{"compound": "Pt-for-Ni substitution in amorphous Ni50Zr50", "system": "mean over sites", "method": "PBEsol on r2SCAN geometries", "remark": "not checked against measurements; a learned potential made the glass; only 2 sites gave a value; sites were chosen for an easy hop of the host's atom", "binding energy to a neighboring Ni vacancy (positive = attractive) [eV]": 0.05, "Em into a neighbouring V_Ni [eV]": 0.32}
{"compound": "Bi on Ni's site in amorphous Ni50Zr50", "system": "mean over sites", "method": "RPBE on r2SCAN geometries", "remark": "not checked against measurements; a learned potential made the glass; only 1 site gave a value; sites were chosen for an easy hop of the host's atom", "binding energy to a neighboring Ni vacancy (positive = attractive) [eV]": 0.22, "Em into a neighbouring V_Ni [eV]": 0.36}